Simulation summary

sodium chromium telluride (NaCrTe₂) in R3̄m, no. 166 by SevenNet-0 (machine-learned potential) -> V/N 26.6 Å3/atom
Mn₃CoCu₂Al₆ intermetallic in P4/mmm, no. 123, at 10 GPa by PBEsol -> unit-cell edge length a 2.776 Å, cell length c 18.32 Å, density ρ 6.029 g/cm^3, mean nearest-neighbour distance 2.474 Å, shortest Al nearest-neighbour distance 2.409 Å, maximum first-shell Al–neighbour separation r_max 2.793 Å